We ran DFT-r2SCAN on interstitial chlorine (Clᵢ) diffusion in IrO₂ in P4₂/mnm, tetragonal (kick-out ground state Cl_O, highest-energy saddle point along [001], nearest neighbours of Cl: 6 O, 6 Ir) and found that its lower local-mode energy ħω_⊥ of chlorine transverse to the path (frozen host) is 35 meV and its vibrational quantum of Cl for the higher of two modes orthogonal to the reaction coordinate (rigid host) is 50 meV. We ran DFT-r2SCAN on Clᵢ in Ta₂C in P3̄m1, trigonal (energetically preferred kick-out site, Cl on the C site with the C atom pushed off-lattice, Cl coordinated by 6 Ta) and found that its Cl vibrational energy ħω (lowest of three modes, frozen host lattice) is 45 meV, its intermediate ħω of the three localized Cl modes in a rigid host lattice is 47 meV and its ħω_max of the three Cl modes (fixed host) is 48 meV.